formula & case & functional & remark & result \\
\hline
Ge(001)/PtGe$_{2}$(100) heterointerface with Sb atoms occupying Ge sites & impurity sheet density 1.55×10¹⁴ cm⁻² & HSE06 & the contact is strongly strained; a lone dopant may differ; an idealized interface; the same calculation in r2SCAN failed its lab check & relative energy when substituting for Ge in the bulk-like region of Ge (main interface site = 0) 1.37 eV; energy difference ΔE (substitutional site in the 3rd Ge atomic plane minus main interfacial site) 0.57 eV; energy difference ΔE for Ge-site substitution in the first Ge atomic layer, measured from the main interface site 0.00 eV; E$_{rel}$ (Ge site, PtGe$_{2}$ interior, main interface site = 0) 0.72 eV \\
Ge on (111) Si with P substitution for either Ge or Si at the interface & impurity sheet density 1.95×10¹⁴ cm⁻² & r2SCAN & - & relative energy when substituting for Ge in the bulk-like region of Ge (main interface site = 0) 0.33 eV \\
C in place of Si at the interface of NiSi2(111) on Si(111), type B & 1.95×10¹⁴ per cm² & HSE06 & another sort of site lies lower; a lone dopant may differ; an idealized interface; the same calculation in r2SCAN failed its lab check & relative energy when substituting for Si in the bulk-like region of Si (main interface site = 0) 0.00 eV; energy difference ΔE (substitutional site in the 3rd Si atomic plane minus main interfacial site) 0.04 eV; ΔE (substituting for Si in Si atomic layer 2, relative to the main interface site) 0.02 eV; energy difference ΔE for Si-site substitution in the first Si atomic layer, measured from the main interface site 0.00 eV; E$_{rel}$ (Si site, NiSi$_{2}$ interior, main interface site = 0) 2.19 eV \\
Si(001)/Sc$_{3}$Si$_{5}$(11-20) heterointerface with P atoms occupying Si sites & impurity sheet density 1.12×10¹⁴ cm⁻² & r2SCAN & an idealized interface; this method failed its lab check & relative energy when substituting for Si in the bulk-like region of Si (main interface site = 0) 1.21 eV; energy at the substitutional site in the seventh Si atomic layer relative to the main interface site 1.17 eV; energy difference ΔE (substitutional site in the 3rd Si atomic plane minus main interfacial site) 0.77 eV; energy difference ΔE for Si-site substitution in the first Si atomic layer, measured from the main interface site 0.40 eV; total energy with the impurity replacing Si in the first atomic layer of Sc$_{3}$Si$_{5}$ minus that with it at the main interface site 0.22 eV; solute energy measured from the principal interface site (substitutional for Si, third Sc$_{3}$Si$_{5}$ atomic plane) 0.00 eV \\
Pt substituting for Zr at the ZrB$_{2}$(0001)/GaN(0001) interface & impurity sheet density 2.85×10¹⁴ cm⁻² & HSE06 & a lone dopant may differ; an idealized interface; the same calculation in r2SCAN failed its lab check on Si and Ge & total energy with the impurity replacing Zr in the first atomic layer of ZrB$_{2}$ minus that with it at the main interface site 0.00 eV; E$_{rel}$ (Zr site, ZrB$_{2}$ interior, main interface site = 0) 2.86 eV \\
Sn in place of Ge or Si at the interface of SiO2 on Si0.5Ge0.5(001) & 1.62×10¹⁴ per cm² & r2SCAN & energies inside the oxide are probably several eV too high; an idealized interface; this method failed its lab check & total energy with the impurity replacing Si in the first atomic layer of Si$_{0.5}$Ge$_{0.5}$ minus that with it at the main interface site 1.56 eV; E$_{rel}$ (O site, SiO$_{2}$ interior, main interface site = 0) 2.63 eV; E$_{rel}$ (Si site, SiO$_{2}$ interior, main interface site = 0) 4.55 eV \\
Si(110)/TiSi(010) heterointerface with P atoms occupying Si sites & impurity sheet density 1.59×10¹⁴ cm⁻² & r2SCAN & the contact is strongly strained; an idealized interface; this method failed its lab check & relative energy when substituting for Si in the bulk-like region of Si (main interface site = 0) 1.07 eV; substitutional impurity energy in the fifth atomic plane of silicon, referenced to the principal interfacial site 0.99 eV; energy difference ΔE (substitutional site in the 3rd Si atomic plane minus main interfacial site) 0.82 eV; energy difference ΔE for Si-site substitution in the first Si atomic layer, measured from the main interface site 0.24 eV; energy difference ΔE (Si site in the 2nd TiSi atomic plane minus main interfacial site) 0.03 eV; solute energy measured from the principal interface site (substitutional for Si, third TiSi atomic plane) 0.00 eV \\
interstitial O at the Ge/Si(110) interface & impurity sheet density 1.59×10¹⁴ cm⁻² & r2SCAN & - & energy of an interstitial in bulk Si relative to the main interface site 0.03 eV; energy of an interstitial at the interface relative to the main interface site 0.00 eV; energy of an interstitial in bulk Ge relative to the main interface site 1.59 eV \\
In incorporated on Ge or Si sites at the boundary between the Si$_{0.5}$Ge$_{0.5}$ layer and the underlying Si(110) & impurity sheet density 1.19×10¹⁴ cm⁻² & HSE06 & the alloy is an ordered stand-in & relative energy when substituting for Si in the bulk-like region of Si (main interface site = 0) 0.28 eV; energy difference ΔE (Si site in the 2nd Si$_{0.5}$Ge$_{0.5}$ atomic plane minus main interfacial site) 0.00 eV; energy difference ΔE (Ge site in the 2nd Si$_{0.5}$Ge$_{0.5}$ atomic plane minus main interfacial site) 0.05 eV; E$_{rel}$ (Si site, Si$_{0.5}$Ge$_{0.5}$ interior, main interface site = 0) -0.02 eV \\
nickel in an interstitial site at the Si(110)/SiO$_{2}$ interface, abrupt-interface model & impurity sheet density 1.59×10¹⁴ cm⁻² & r2SCAN & energies inside the insulator are largely the cost of charging the slab; an idealized interface; this method failed its lab check & energy of an interstitial in bulk Si relative to the main interface site 0.11 eV; energy of an interstitial at the interface relative to the main interface site 0.00 eV; E$_{rel}$ (O site, SiO$_{2}$ interior, main interface site = 0) 2.24 eV; energy of an interstitial in bulk SiO$_{2}$ relative to the main interface site 3.12 eV \\
Se in place of Si at the interface of TiSi(111) on Si(001) & 1.12×10¹⁴ per cm² & HSE06 & an idealized interface; the same calculation in r2SCAN failed its lab check & relative energy when substituting for Si in the bulk-like region of Si (main interface site = 0) 2.60 eV; energy difference ΔE (substitutional site in the 3rd Si atomic plane minus main interfacial site) 1.29 eV; relative total energy with the impurity replacing an interfacial Si atom, main interface site as zero 0.00 eV; E$_{rel}$ (Si site, TiSi interior, main interface site = 0) 1.98 eV \\
Si(001)/PtSi(001) heterointerface with Al atoms occupying Si sites & impurity sheet density 0.84×10¹⁴ cm⁻² & HSE06 & an idealized interface; the same calculation in r2SCAN failed its lab check & relative energy when substituting for Si in the bulk-like region of Si (main interface site = 0) 2.23 eV; energy difference ΔE (substitutional site in the 3rd Si atomic plane minus main interfacial site) 1.70 eV; energy difference ΔE when replacing Si in the fourth PtSi atomic layer, measured from the main interface site -0.01 eV; E$_{rel}$ (Si site, PtSi interior, main interface site = 0) -0.18 eV \\
interfacial Co_Ni in NiSi$_{2}$(001)/Si(001) & impurity sheet density 1.69×10¹⁴ cm⁻² & r2SCAN & an idealized interface; this method failed its lab check & energy of an interstitial in bulk Si relative to the main interface site 3.08 eV; total energy with the impurity replacing Ni in the first atomic layer of NiSi$_{2}$ minus that with it at the main interface site 0.49 eV; solute energy measured from the principal interface site (substitutional for Ni, third NiSi$_{2}$ atomic plane) 0.00 eV; E$_{rel}$ (Ni site, NiSi$_{2}$ interior, main interface site = 0) -0.17 eV \\
Be in place of Ga at the interface of NiAl(001) on GaAs(001) & 1.56×10¹⁴ per cm² & r2SCAN & a lone dopant may differ; an idealized interface; this method failed its lab check on Si and Ge & E$_{rel}$ (Ga site, GaAs interior, main interface site = 0) 0.45 eV; relative energy (Ga-site substitution in the 6th GaAs atomic layer vs. main interfacial site) 0.30 eV; energy difference ΔE when replacing Ga in the fourth GaAs atomic layer, measured from the main interface site 0.15 eV; energy difference ΔE (Ga site in the 2nd GaAs atomic plane minus main interfacial site) 0.00 eV \\
Zr in place of Ti at the interface of C49-TiSi2(010) on Si(001) & 1.69×10¹⁴ per cm² & r2SCAN & the contact is strongly strained; an idealized interface; this method failed its lab check & energy of an interstitial in bulk Si relative to the main interface site 4.01 eV; E(X_Ti, second atomic layer, C49-TiSi$_{2}$) − E(main interface site) 0.00 eV; energy difference between X_Ti in bulk C49-TiSi$_{2}$ and the impurity at the main interface site (bulk minus interface) 0.48 eV \\
Pt substituting for Co at the CoSi$_{2}$(001)/Si$_{0.5}$Ge$_{0.5}$(001) interface & impurity sheet density 1.62×10¹⁴ cm⁻² & r2SCAN & the contact is strongly strained; an idealized interface; this method failed its lab check & E$_{rel}$ (Si site, Si$_{0.5}$Ge$_{0.5}$ interior, main interface site = 0) 1.91 eV; E$_{rel}$ (Ge site, Si$_{0.5}$Ge$_{0.5}$ interior, main interface site = 0) 1.87 eV; energy of an interstitial at the interface relative to the main interface site 0.16 eV; solute energy measured from the principal interface site (substitutional for Co, third CoSi$_{2}$ atomic plane) 0.00 eV; E$_{rel}$ (Co site, CoSi$_{2}$ interior, main interface site = 0) -0.21 eV \\
S incorporated on Ge or Si sites at the boundary between the Si$_{0.75}$Ge$_{0.25}$ layer and the underlying Si(110) & impurity sheet density 1.19×10¹⁴ cm⁻² & HSE06 & the alloy is an ordered stand-in & relative energy when substituting for Si in the bulk-like region of Si (main interface site = 0) 0.10 eV; total energy with the impurity replacing Ge in the first atomic layer of Si$_{0.75}$Ge$_{0.25}$ minus that with it at the main interface site 0.00 eV; energy difference ΔE (Ge site in the 2nd Si$_{0.75}$Ge$_{0.25}$ atomic plane minus main interfacial site) 0.00 eV; E$_{rel}$ (Ge site, Si$_{0.75}$Ge$_{0.25}$ interior, main interface site = 0) -0.03 eV \\
Ge(001)/TiGe$_{2}$(010) heterointerface with Si atoms occupying Ge sites & impurity sheet density 1.24×10¹⁴ cm⁻² & HSE06 & the contact is strongly strained; an idealized interface; the same calculation in r2SCAN failed its lab check & relative energy when substituting for Ge in the bulk-like region of Ge (main interface site = 0) 0.10 eV; energy difference ΔE (substitutional site in the 3rd Ge atomic plane minus main interfacial site) 0.05 eV; energy difference ΔE (Ge site in the 2nd TiGe$_{2}$ atomic plane minus main interfacial site) 0.00 eV; E$_{rel}$ (Ge site, TiGe$_{2}$ interior, main interface site = 0) 0.04 eV \\
Mg incorporated on Al or In sites at the In$_{0.5}$Al$_{0.5}$As/InP(001) heterojunction interface & impurity sheet density 1.43×10¹⁴ cm⁻² & r2SCAN & - & E$_{rel}$ (In site, InP interior, main interface site = 0) 0.06 eV; relative energy ΔE (substituting for In in InP atomic layer 7, main interface site = 0) 0.06 eV; solute energy measured from the principal interface site (substitutional for In, third InP atomic plane) 0.01 eV; total energy with the impurity replacing In in the first atomic layer of InP minus that with it at the main interface site 0.00 eV; E$_{rel}$ (In site, In$_{0.5}$Al$_{0.5}$As interior, main interface site = 0) 0.07 eV; E$_{rel}$ (Al site, In$_{0.5}$Al$_{0.5}$As interior, main interface site = 0) -0.01 eV \\
P_Si at the B-type NiSi$_{2}$/Si(111) interface & impurity sheet density 1.95×10¹⁴ cm⁻² & r2SCAN & a lone dopant may differ; an idealized interface; this method failed its lab check & relative energy when substituting for Si in the bulk-like region of Si (main interface site = 0) 0.50 eV; substitutional dopant energy in the sixth silicon atomic layer from the interface, referenced to the primary interface site 0.40 eV; energy difference ΔE (substitutional site in the 3rd Si atomic plane minus main interfacial site) 0.25 eV; ΔE (substituting for Si in Si atomic layer 2, relative to the main interface site) 0.09 eV; energy difference ΔE for Si-site substitution in the first Si atomic layer, measured from the main interface site 0.00 eV; total energy with the impurity replacing Si in the first atomic layer of NiSi$_{2}$ minus that with it at the main interface site 0.15 eV \\
O as an interstitial at the interface of C54-TiSi2(010) on Si(001) & 1.35×10¹⁴ per cm² & r2SCAN & the contact is strongly strained; an idealized interface; this method failed its lab check & energy of an interstitial in bulk Si relative to the main interface site 0.70 eV; energy of an interstitial at the interface relative to the main interface site 0.00 eV; interstitial impurity energy in bulk C54-TiSi$_{2}$ relative to the main interface site 1.93 eV \\
F as an interstitial at the interface of GeO2 on Ge(001) & 1.55×10¹⁴ per cm² & HSE06 & a nearly equal site gives another shift; energies inside the insulator are largely the cost of charging the slab; a lone dopant may differ; an idealized interface; this method failed its lab check & energy of an interstitial in bulk Ge relative to the main interface site 0.96 eV; energy of an interstitial at the interface relative to the main interface site 0.00 eV \\
substitutional As on the Si site at the C49-TiSi$_{2}$(131)/Si(111) interface & impurity sheet density 1.3×10¹⁴ cm⁻² & HSE06 & an idealized interface; the same calculation in r2SCAN failed its lab check & relative energy when substituting for Si in the bulk-like region of Si (main interface site = 0) 1.25 eV; energy difference ΔE (substitutional site in the 3rd Si atomic plane minus main interfacial site) 0.57 eV; energy difference ΔE for Si-site substitution in the first Si atomic layer, measured from the main interface site 0.00 eV; energy difference between X_Si in bulk C49-TiSi$_{2}$ and the impurity at the main interface site (bulk minus interface) 1.28 eV \\
P_Si at the TiN(111)/4H-SiC(0001) interface & impurity sheet density 3.05×10¹⁴ cm⁻² & HSE06 & a lone dopant may differ; an idealized interface; the same calculation in r2SCAN failed its lab check on Si and Ge & ΔE(X_Si, 4H-SiC bulk) vs. main interface site 1.13 eV; energy relative to the main interface site for a dopant substituting for Si in the 3rd atomic layer of 4H-SiC 0.53 eV; energy of the impurity substituting for Si in the first atomic layer of 4H-SiC, relative to the main interface site 0.00 eV \\
substitutional S on the Si site at the C49-TiSi$_{2}$(131)/Si(111) interface & impurity sheet density 1.3×10¹⁴ cm⁻² & r2SCAN & a lone dopant may differ; an idealized interface; this method failed its lab check & relative energy when substituting for Si in the bulk-like region of Si (main interface site = 0) 2.09 eV; substitutional dopant energy in the sixth silicon atomic layer from the interface, referenced to the primary interface site 2.23 eV; energy difference ΔE (substitutional site in the 3rd Si atomic plane minus main interfacial site) 1.03 eV; energy difference ΔE for Si-site substitution in the first Si atomic layer, measured from the main interface site 0.30 eV; energy difference between the substitutional Si site in the first atomic layer of C49-TiSi$_{2}$ and the main interface site (former minus latter) 0.00 eV; energy difference between X_Si in bulk C49-TiSi$_{2}$ and the impurity at the main interface site (bulk minus interface) 1.81 eV \\
N in place of Si at the interface of NiSi2(111) on Si(111), type A & 1.95×10¹⁴ per cm² & r2SCAN & another sort of site lies lower; an idealized interface; this method failed its lab check & energy of an interstitial in bulk Si relative to the main interface site 0.49 eV; relative energy when substituting for Si in the bulk-like region of Si (main interface site = 0) 0.74 eV; substitutional dopant energy in the sixth silicon atomic layer from the interface, referenced to the primary interface site 0.73 eV; energy difference ΔE (substitutional site in the 3rd Si atomic plane minus main interfacial site) 0.75 eV; ΔE (substituting for Si in Si atomic layer 2, relative to the main interface site) 0.00 eV; energy difference ΔE for Si-site substitution in the first Si atomic layer, measured from the main interface site 0.72 eV \\
B in place of Si at the interface of SiO2 on Si(111), abrupt model & 1.95×10¹⁴ per cm² & r2SCAN & energies inside the insulator are largely the cost of charging the slab; an idealized interface; this method failed its lab check & relative energy when substituting for Si in the bulk-like region of Si (main interface site = 0) 0.43 eV; substitutional dopant energy in the sixth silicon atomic layer from the interface, referenced to the primary interface site 0.38 eV; energy difference ΔE (substitutional site in the 3rd Si atomic plane minus main interfacial site) 0.23 eV; ΔE (substituting for Si in Si atomic layer 2, relative to the main interface site) 0.00 eV; energy difference ΔE for Si-site substitution in the first Si atomic layer, measured from the main interface site 0.82 eV; energy of an interstitial in bulk SiO$_{2}$ relative to the main interface site 3.12 eV \\
Ge in place of Al or Ga at the interface of Al0.25Ga0.75As on GaAs(001) & 1.56×10¹⁴ per cm² & r2SCAN & - & E$_{rel}$ (Ga site, Al$_{0.25}$Ga$_{0.75}$As interior, main interface site = 0) 0.01 eV; E$_{rel}$ (Al site, Al$_{0.25}$Ga$_{0.75}$As interior, main interface site = 0) 0.08 eV \\
GaAs/Ge(110) heterojunction with B replacing an interfacial Ge atom & impurity sheet density 1.46×10¹⁴ cm⁻² & r2SCAN & - & relative energy when substituting for Ge in the bulk-like region of Ge (main interface site = 0) -0.04 eV; impurity energy with respect to the principal interfacial site for Ge-site substitution in the fourth atomic plane of germanium -0.03 eV; ΔE (substituting for Ge in Ge atomic layer 2, relative to the main interface site) 0.00 eV; energy difference ΔE for Ge-site substitution in the first Ge atomic layer, measured from the main interface site 0.02 eV \\
Si→B substitution at the CoSi$_{2}$/Si(111) interface (type A) & impurity sheet density 1.95×10¹⁴ cm⁻² & HSE06 & another sort of site lies lower; a nearly equal site gives another shift; the contact is strongly strained; a lone dopant may differ; an idealized interface; the same calculation in r2SCAN failed its lab check & relative energy when substituting for Si in the bulk-like region of Si (main interface site = 0) 0.59 eV; energy difference ΔE (substitutional site in the 3rd Si atomic plane minus main interfacial site) 0.00 eV; ΔE (substituting for Si in Si atomic layer 2, relative to the main interface site) -0.03 eV; E$_{rel}$ (Si site, CoSi$_{2}$ interior, main interface site = 0) 0.84 eV \\
Si(001)/MoSi$_{2}$(110) heterointerface with S atoms occupying Si sites & impurity sheet density 1.12×10¹⁴ cm⁻² & r2SCAN & a lone dopant may differ; an idealized interface; this method failed its lab check & relative energy when substituting for Si in the bulk-like region of Si (main interface site = 0) 1.98 eV; energy at the substitutional site in the seventh Si atomic layer relative to the main interface site 2.13 eV; energy difference ΔE (substitutional site in the 3rd Si atomic plane minus main interfacial site) 0.00 eV; energy difference ΔE for Si-site substitution in the first Si atomic layer, measured from the main interface site 0.44 eV; total energy with the impurity replacing Si in the first atomic layer of MoSi$_{2}$ minus that with it at the main interface site 0.25 eV; E$_{rel}$ (Si site, MoSi$_{2}$ interior, main interface site = 0) 2.51 eV \\
substitutional Se on the Si site at the C49-TiSi$_{2}$(131)/Si(111) interface & impurity sheet density 1.3×10¹⁴ cm⁻² & r2SCAN & a nearly equal site gives another shift; an idealized interface; this method failed its lab check & relative energy when substituting for Si in the bulk-like region of Si (main interface site = 0) 2.02 eV; substitutional dopant energy in the sixth silicon atomic layer from the interface, referenced to the primary interface site 1.82 eV; energy difference ΔE (substitutional site in the 3rd Si atomic plane minus main interfacial site) 0.66 eV; energy difference ΔE for Si-site substitution in the first Si atomic layer, measured from the main interface site 0.00 eV; energy difference between the substitutional Si site in the first atomic layer of C49-TiSi$_{2}$ and the main interface site (former minus latter) 0.07 eV; energy difference between X_Si in bulk C49-TiSi$_{2}$ and the impurity at the main interface site (bulk minus interface) 1.76 eV \\